Compound; Symmetry; System; Method; Remark; Result
glassy InGaZnO4; -; "O atom (bonded to 1 In and 2 Ga; 2.86 Å from the defect) at interstitial H (charge -1; as H on metal; nearest metals Zn at 1.7 Å, Ga at 1.7 Å, Ga at 3.1 Å, In at 3.4 Å and In at 3.4 Å)"; r²SCAN; "not checked against measurements; a learned potential made the glass; usually not the lowest form at this charge; includes a lasting rearrangement of the glass; without the cell's charged background, about 0.2 eV higher per unit of positive charge; with the core hole its sign may differ"; "initial-state O 1s binding-energy shift (relative to its element's mean in the defect-free film) -0.08 eV; initial-state O 1s binding-energy shift (relative to the same atom without the defect) -0.28 eV"
Ru; Fm-3m, cubic; Sb_Ru at the (111) intrinsic stacking fault, relative to the bulk site; r2SCAN (VASP); "not checked against measurements; the reference site may not be converged"; "site energy (1.1 Å from the fault's middle, in hexagonal stacking) 0.781 eV; site energy (3.2 Å from the fault's middle, in cubic stacking) 0.251 eV; site energy (5.4 Å from the fault's middle, in cubic stacking) -0.052 eV; site energy (9.8 Å from the fault's middle, in cubic stacking) -0.049 eV"